Computed values

Formula	Space group	Case	Functional	Result
6R-TaS2	No. 160	+3.6% shear, axes [11-20] and [0001]	r2SCAN+D3(BJ)	mean distance to the nearest neighbour 2.462 Å; shortest distance from Ta to its first shell of neighbours 2.457 Å; longest distance from Ta to its first shell of neighbours 2.475 Å
YScNb3C4	Cm	+2.4% biaxial strain in the (001) plane, other dimensions held	r²SCAN	mean distance to the nearest neighbour 2.201 Å; shortest distance from Sc to its first shell of neighbours 2.280 Å; longest distance from Sc to its first shell of neighbours 2.483 Å